First-principles data

[DFT-PBE] MgSc4CdAl2 (R-3m), neutral antisite Sc on the Cd sublattice, 32-atom simulation cell, with respect to the elemental phases (remark: doubtful: it includes the strain energy of another functional's geometry): formation energy = 1.12 eV